Simulation summary

transition state of neutral hydrolysis of the Ga-N bond in GaF$_2$(H$_2$O)-NHGa(OH)$_2$(H$_2$O) (GaN cluster) in aqueous solution, 3 further explicit waters, in pure water, hydrolysis; at this point: Ga-N breaks | ωB97M-V/SMD//B3LYP-D4 | Ga–N(leaving group) Wiberg bond index: 0.09 | central Ga atomic charge (IAO): 1.43 e | charge of the departing N atom in the intrinsic atomic orbital basis: -0.99 e
transition state of neutral hydrolysis of the Ga-N bond in Ga(OH)F(H$_2$O)-NHGa(OH)$_2$(H$_2$O) (GaN cluster) in aqueous solution, 3 further explicit waters, in pure water, hydrolysis; at this point: Ga-N breaks | ωB97M-V/SMD//B3LYP-D4 | Ga–N(leaving group) Wiberg bond index: 0.10 | central Ga atomic charge (IAO): 1.37 e | charge of the departing N atom in the intrinsic atomic orbital basis: -0.98 e